GGA-PBEsol run on tetragonal Au₂NiGa [P4/mmm, tetragonal], keeping the Ir₂NiGa lattice finished: magnetic moment = 0.00 μB/atom